NiYb, (010)-oriented film, thickness ≈ 10 Å, Cu substituted for the outermost Ni | DFT (r2SCAN) | work function Φ 3.2 eV